Computed values

- tetragonal SrCrHO₂ (P4/mmm): r2SCAN+U+rVV10 volume 10.9 Å3/atom
- Si2O(SO4)3 (R-3c): r²SCAN net magnetic moment μ 0.00 μ_B/atom